Calculated properties

perovskite BaZrO3 with 1 Mg for Zr and 2 Ta for Zr in 8 formula units, lowest arrangement found, stress-free, space group P4/mmm, pseudocubic axes a ≤ b ≤ c
functional: PBEsol on r2SCAN+rVV10 geometries
remark: not checked against measurements; its symmetry isn't settled
average BEC of Ta along a: 7.18 e
average Born effective charge of Ta along the b axis: 6.57 e
mean Born effective charge Z*cc of Ta: 6.57 e
average BEC of Zr along a: 6.04 e
average Born effective charge of Zr along the b axis: 6.21 e
mean Born effective charge Z*cc of Zr: 6.21 e